Calculated properties

Q: What does MACE-MPA-0 (machine-learned potential) give for MnFeNi2 (P4/mmm) (remark: not the ground state; without LO-TO splitting)?
A: The top zone-centre optical mode is 275 cm^-1.